formula	space group	system	theory	remark	result
ordered CoGe0.25Si0.75	#146	uniaxially strained by +0.5% along [0001]	GGA-PBEsol	-	strain-induced change in total energy 0.231 meV per atom; axial stress under uniaxial loading (tensile positive) 1.478 GPa
MoS2	-	two-dimensional crystal, +0.75% uniaxial strain along the shortest lattice vector	PW91	-	strain-induced change in total energy 0.629 meV per atom; 2D uniaxial stress σ (positive in tension) 0.885 N/m
ZrCl	-	two-dimensional crystal, biaxially strained in plane by +0.8%	GGA-PBEsol	-	strain-induced change in total energy 1.320 meV per atom; mean in-plane 2D stress (positive = tensile) 1.016 N/m
Li5NCl2	#166	uniaxially strained by -1.5% along [1-100]	r²SCAN	-	strain-induced change in total energy 0.801 meV per atom; axial stress under uniaxial loading (tensile positive) -1.290 GPa
K8LiAlP4	C2/m	+1.5% biaxial strain in the (010) plane	GGA-PBE	-	strain-induced change in total energy 1.314 meV per atom; ⟨σ_∥⟩ (tension positive) 0.408 GPa
PtNi3Si4	#6	+2.4% biaxial strain parallel to (010)	GGA-PBE	doubtful	strain-induced change in total energy 9.044 meV per atom
AlB5N6	#8	-1.2% biaxial strain parallel to (100)	PET-MAD-S 1.6 (machine-learned potential)	-	strain-induced change in total energy 4.671 meV per atom; ⟨σ_∥⟩ (tension positive) -9.593 GPa
Co3NiB2	#42	+1.5% axial strain along [010] at fixed cross-section	PET-OMat-S (machine-learned potential)	-	strain-induced change in total energy 2.504 meV per atom; axial stress under uniaxial loading (tensile positive) 6.173 GPa